DFT results

| Crystal | Space group | Case | Method | Remark | Result |
|---|---|---|---|---|---|
| trigonal Au₄Y₂Mg₃ | P3̄m1 | (101̄0) surface, d_slab = 4.1 Å | HSE06 | - | DOS within ~0.2 eV of E_F 0.454 states/eV per atom |
| orthorhombic AlPtO₄ | Pmmm | - | MACE-MPA-0 (machine-learned potential) | - | average volume per atom 10.4 Å³ per atom |
| orthorhombic barium indate | Ima2 | Pb_In (6-fold site), 1 of 8 replaced | optPBE-vdW | doubtful | net spin magnetic moment per cell 0.098 Bohr magnetons; maximum site-projected spin moment 0.024 Bohr magnetons |
| FrLiAg2S2 | C2/m | - | HSE06 | - | volumetric mass density 4.146 g/cm3; average nearest-neighbor distance 2.567 Å; lattice constant a 10.04 Å; b-axis length 6.018 Å; c-axis lattice parameter 6.758 Å; interaxial angle β in the conventional cell 90.16 ° |
| trigonal Zn₂MgS₃ | P31m | Cl_S (next to 4 Zn), 1 of 18 replaced | PBEsol | doubtful | net spin magnetic moment per cell 0.276 Bohr magnetons; maximum site-projected spin moment 0.013 Bohr magnetons |
| trigonal In₃N₂P | P3m1 | V_N⁰ (site 2 of 4), 36-atom simulation cell | HSE06 | - | DOS within ~0.4 eV of E_F 0.115 states/eV per atom |
| orthorhombic AlGaNiRu | Pmmm | - | r2SCAN | - | DOS within ~0.4 eV of E_F 0.298 states/eV per atom |
| Ni3Sn | P63/mmc | (0001) surface, 6.3 Å film | PBEsol | - | specific surface energy 1.68 J/m2 |
| tetragonal ordered W₀.₅Mo₀.₅Rh | I4/mmm | Mo_W⁰, supercell size: 32 atoms, reference: pure elements | r2SCAN+rVV10 | doubtful: it includes the strain energy of another functional's geometry | defect formation enthalpy ΔH_f -0.03 eV |
| CdHg2S3 | Cmc21 | - | rSCAN | doubtful: it includes the strain energy of another functional's geometry | heat of formation -0.40 eV atom⁻¹ |
| RhCoCu2Al6 | P3m1 | Fe substituting for Al (next to 6 Al, 1 Co, 1 Cu and 3 Rh), 1 in 18 | r2SCAN | - | ΔE_sub 1.76 eV |
| tetragonal AlGaSrS₄ | P4/nbm | - | PBEsol+D3(BJ) | - | hole conductivity effective mass (directional harmonic mean) 0.882 m_0 |